First-principles data

With HSE06, we obtain for Al$_{12}$Cr (space group Im$\bar{3}$) a formation energy from the elements of 0.0 eV/atom.
Calculations on Nb3Cr2Mo4 (space group P-3m1) with PBEsol (remark: without LO-TO splitting) yield a highest-frequency Γ mode without LO–TO splitting of 266 cm⁻¹.